Task: estimate the B1WC result for C$_{2}$H$_{6}$N$_{10}$O$_{2}$ (No. 2) (+2% biaxial strain in the (001) plane, other dimensions held).
Answer: calculated E$_{g}$^dir 4.724 eV

Q: What does HSE06 give for Sr2TeSeV4O16 (C2/m) (at 4.5 GPa)?
A: The calculated E$_{g}$^dir is 2.224 eV.

Task: estimate the B3PW91 result for Mg2 Pb1 Se2 Te1 (No. 71) (+2.25% uniaxial strain along [001]).
Answer: calculated E$_{g}$^dir 2.032 eV

Task: estimate the rev-vdW-DF2 result for AuCl$_{3}$ (gold(III) chloride) (No. 14) (at 4 GPa).
Answer: calculated E$_{g}$^dir 1.105 eV

Q: What does HSE06 give for CdAs2 (I4122) (+1.6% biaxial strain in the (100) plane)?
A: The calculated E$_{g}$^dir is 1.435 eV, the strain energy per atom is 2.126 meV/atom and the ⟨σ$_{∥}$⟩ (tension positive) is 0.927 GPa.

Task: estimate the HSE06+D3(BJ) result for As1 Cl2 F1 O1 (No. 14).
Answer: calculated E$_{g}$^dir 4.874 eV

Q: What does SCAN give for Sn3Pb3Se5Te (P4mm) (remark: doubtful: the cells may differ in a second way, such as a distortion that only some of them made, so their differences needn't come from the stated change)?
A: The calculated E$_{g}$^dir is 0.466 eV.

Task: estimate the M05-2X result for tetragonal CHN (at 2 GPa).
Answer: calculated E$_{g}$^dir 11.40 eV

Q: What does HSE06 give for Hg2Zn3S3Te2 (R3m)?
A: The calculated E$_{g}$^dir is 0.650 eV.

Q: What does HSE06 give for AlHf2NbO8 (I-4m2)?
A: The calculated E$_{g}$^dir is 4.157 eV and the median photon energy hν for optical transitions is 10.28 eV.

Task: estimate the HSE06 result for C3 N6 Y2 (No. 12) (-1.2% biaxial strain in the (001) plane).
Answer: calculated E$_{g}$^dir 3.765 eV

Q: What does HSE06+D3(BJ) give for CH$_{7}$P$_{7}$Se$_{4}$ (No. 7)?
A: The calculated E$_{g}$^dir is 1.681 eV and the hole conductivity effective mass (directional harmonic mean) is 1.504 m_e.

Task: estimate the TASK result for Cd4 Hg2 S3 Se3 (No. 156).
Answer: calculated E$_{g}$^dir 1.030 eV

Task: estimate the r²SCAN+D3(BJ) result for Al1 Ga5 P4 Sb2 (No. 25).
Answer: calculated E$_{g}$^dir 0.740 eV

Q: What does TPSSh give for beta-Li3PO4 (Pmn21) (-3% uniaxial strain along [100], other dimensions held)?
A: The calculated E$_{g}$^dir is 7.540 eV.
As measured, unstrained Li3PO4 (γ, Pnma) has a band gap of 8.0 eV (single crystal).

Task: estimate the evGW0@PBEsol result for RbPbAs (P63mc).
Answer: calculated E$_{g}$^dir 0.740 eV

Q: What does evGW@r²SCAN give for Bi1 Li9 Sb2 (No. 71) (-1.5% biaxial strain in the (001) plane)?
A: The calculated E$_{g}$^dir is 1.387 eV.

Task: estimate the r2SCAN result for Cr1 Na6 S4 (No. 186) (spins alternating (0001) planes).
Answer: calculated E$_{g}$^dir 0.323 eV

Q: What does r2SCAN give for ordered Sn$_{0.2}$Si$_{0.8}$ (No. 44)?
A: The calculated E$_{g}$^dir is 0.641 eV.

Task: estimate the PBEsol result for As4 S1 Sc4 Zn1 (No. 160) (-1.5% uniaxial strain along [11-20]).
Answer: calculated E$_{g}$^dir 0.968 eV

Task: estimate the HSE06 result for ordered IrSnSe$_{0.5}$S$_{0.5}$ (No. 7).
Answer: calculated E$_{g}$^dir 1.408 eV

Q: What does HSE06+D3 give for Rn (No. 229)?
A: The calculated E$_{g}$^dir is 6.066 eV.

Q: What does r²SCANh give for Br2 F1 H1 Sr2 (No. 115)?
A: The calculated E$_{g}$^dir is 5.335 eV.

Task: estimate the LDA result for CO2-III (Cmce) (at 4 GPa).
Answer: calculated E$_{g}$^dir 7.342 eV